First-principles data

r²SCAN+rVV10 gives Au2 Bi1 Sb1 (space group No. 59) a N(E_F) of 0.40 per eV per atom.

DFT (r2SCAN) gives Cu3 Mn1 (space group No. 139) a N(E_F) of 0.31 per eV per atom.

DFT (r2SCAN) predicts that Eu1 Ge2 Zn2 (space group No. 139) has a N(E_F) of 0.29 per eV per atom.

DFT (r2SCAN) predicts that VWRh6 (space group P-6m2) has a N(E_F) of 0.59 per eV per atom.

DFT (r2SCAN) gives Au1 Ru1 Y2 (space group No. 225) a N(E_F) of 0.53 per eV per atom.

DFT (r2SCAN) gives Hf8 Mo1 Pt2 (space group No. 12) a N(E_F) of 0.57 per eV per atom.

DFT (r2SCAN) predicts that NbVMo6 (space group Amm2) has a N(E_F) of 0.48 per eV per atom.

r²SCAN+rVV10 gives Ta1 Te6 V2 (space group No. 12) a N(E_F) of 0.28 per eV per atom.

DFT (r2SCAN) predicts that Y6SiAs2S3 (space group C2/m) has a N(E_F) of 0.25 per eV per atom.

DFT (r2SCAN) predicts that Ca2ScAu4Ga3 (space group P-4m2) has a N(E_F) of 0.51 per eV per atom.

DFT (r2SCAN) predicts that Ga4 La1 Pd1 Ru2 (space group No. 166) has a N(E_F) of 0.53 per eV per atom.

DFT (r2SCAN) predicts that Ni10 Sc1 Y1 (space group No. 47) has a N(E_F) of 0.72 per eV per atom.